| Crystal | Space group | System | Functional | Onset energy of strong light absorption (abs. coeff. 10/μm) [eV] | Reflectance at 589 nm [%] | n(589 nm) | Imaginary part of the refractive index at 589 nm | n(193 nm) | Imaginary part of the refractive index at 193 nm | experiment |
|---|---|---|---|---|---|---|---|---|---|---|
| ScCl3 | Pmmn | on the lattice of YCl3 | r²SCAN+D3(BJ) | 3.972 | 11.18 | 2.005 | 0.000 | 1.505 | 1.206 | - |
| ordered SrHf0.5Ti0.5O3 | P4/mmm | under 7.5 GPa pressure | B1WC | 4.587 | 13.04 | 2.130 | 0.000 | 1.942 | 0.614 | - |
| RbAlS2 | P42/m | - | TASK | 6.687 | 5.390 | 1.605 | 0.000 | 2.046 | 0.070 | - |
| CaNbVO6 | P-1 | P-1 order with 67% unlike pairs | HLE17 | 2.889 | 18.35 | 2.499 | 0.000 | 1.833 | 1.280 | - |
| Zn2Cd2SeTe3 | Amm2 | - | DFT-r2SCAN | 2.590 | 26.06 | 3.075 | 0.173 | 1.842 | 2.217 | - |
| LaHfSbO6 | P312 | +0.5% biaxial strain parallel to (11-20) | DFT-r2SCAN | 4.968 | 10.94 | 1.988 | 0.000 | 2.309 | 0.473 | - |
| PbBi2Ta2O9 | I4/mmm | in the unit cell of BaBi2Ta2O9 | DFT-r2SCAN | 3.909 | 19.49 | 2.581 | 0.000 | 2.381 | 1.869 | - |
| ordered In0.6Al0.4P0.6Sb0.4 | Imm2 | - | mBEEF | 2.319 | 33.15 | 3.685 | 0.317 | 1.222 | 2.316 | - |
| Mg2Cd6S7Se | P3m1 | - | DFT-r2SCAN | 3.405 | 18.25 | 2.486 | 0.106 | 2.501 | 1.244 | - |
| Na2LiSbSe4 | I-4 | in the unit cell of Na2LiPSe4 | TASK | 2.916 | 17.20 | 2.417 | 0.003 | 1.806 | 1.732 | - |
| lonsdaleite Si | - | - | optPBE-vdW | 2.449 | 40.48 | 4.498 | 0.061 | 0.852 | 2.681 | Si (Fd-3m): refractive index = 3.49 (median index) |
| NaBrF2 | R-3m | -1.2% biaxial strain parallel to (0001) | DD-RSH-CAM | 9.396 | 3.878 | 1.490 | 0.000 | 1.613 | 0.001 | - |
| Ag3AlGa2S6 | P31m | 33% unlike-species pairs, P31m ordering | DFT-r2SCAN | 2.489 | 28.96 | 3.316 | 0.206 | 2.399 | 1.896 | - |
| Ca5Bi2O2 | P4/mmm | +3.6% biaxial strain in (001), no Poisson relaxation | SOGGA11 | 1.792 | 32.55 | 3.374 | 0.936 | 0.942 | 1.517 | - |
| SnV2O6 | C2/c | - | DFT-r2SCAN | 1.000 | 27.29 | 2.836 | 0.942 | 2.113 | 1.458 | - |
| Ca2SnO4 | Fddd | in the unit cell of Sr2SnO4 | DFT-HSE06 | 4.518 | 8.311 | 1.810 | 0.000 | 1.846 | 0.687 | - |
| ordered ZnS0.625Se0.25Te0.125 | P3m1 | +0.75% biaxial strain parallel to (0001) | DFT-r2SCAN | 3.499 | 20.86 | 2.680 | 0.034 | 2.320 | 2.237 | - |
| BaNiCl6 | R-3m | under 1 GPa pressure | DFT-r2SCAN | 0.957 | 20.05 | 1.635 | 1.112 | 1.939 | 0.049 | - |
| Ag2AsOF5 | Imm2 | +2% biaxial strain in (001), no Poisson relaxation | DFT-PBEsol | 4.947 | 6.671 | 1.693 | 0.062 | 1.762 | 0.463 | - |
| HfSi3C4 | Amm2 | 42% unlike-species pairs, Imm2 ordering | GW (G₀W₀@r²SCAN) | 3.322 | 26.44 | 3.117 | 0.000 | 2.800 | 1.945 | - |
| CO2 | R-3m | - | mTASK | 10.32 | 2.735 | 1.396 | 0.000 | 1.494 | 0.000 | CO2 (solid, Pa-3): refractive index = 1.41 (at 589 nm) |
| GaSbO4 | P2/c | - | DFT-PBEsol | 3.584 | 15.81 | 2.312 | 0.128 | 2.300 | 0.537 | - |
| orthorhombic AgAlO2 | - | under uniaxial strain of +1.5% in the [010] direction, other dimensions fixed | DFT-HSE06 | 4.944 | 9.346 | 1.881 | 0.000 | 2.085 | 0.514 | - |
| K6OSe2 | P-3m1 | strained +4.5% in shear between [1-100] and [0001] | LAK | 3.076 | 12.43 | 2.089 | 0.026 | 1.430 | 1.559 | - |
| AgAlGeS4 | I-4 | - | DFT (LDA) | 2.391 | 27.02 | 3.165 | 0.036 | 2.347 | 1.818 | - |
| Rb2Ag2SnSe4 | C222 | - | revTPSS | 2.710 | 20.73 | 2.627 | 0.318 | 1.901 | 1.806 | - |
| Ir8Te5S7 | P1 | +1.2% biaxial strain in the (001) plane | DFT-r2SCAN | 1.078 | 49.29 | 4.329 | 2.397 | 1.770 | 2.122 | - |
| Ti4Co3IrP4 | P-43m | - | TASK | 2.396 | 44.56 | 5.014 | 0.068 | 1.732 | 1.957 | - |
| InLuGe2O7 | C2/m | - | DFT-r2SCAN | 4.884 | 9.448 | 1.888 | 0.000 | 2.185 | 0.437 | - |
| CaAg2S2 | P-3m1 | under 5 GPa pressure | DFT-r2SCAN | 3.356 | 22.19 | 2.762 | 0.214 | 2.126 | 1.619 | - |
| BeCu2GeS4 | I-4 | - | DFT-r2SCAN | 1.997 | 33.63 | 3.547 | 0.838 | 2.325 | 1.244 | - |
| Te2O2SeS | Pm | +2% biaxial strain in (001), no Poisson relaxation | r²SCAN+D3(BJ) | 2.440 | 33.46 | 3.733 | 0.199 | 1.072 | 1.652 | - |